amorphous InGaZnO$_4$ with a low mass density of 5.24 g cm⁻³, O atom (bonded to 1 In and 3 Zn at 2.05 to 2.07 Å), defect-free, melt-quenched sample 1 by LAK on r2SCAN geometries (remark: such values missed their lab check; a learned potential made the glass) => ¹⁷O C_Q 2.47 MHz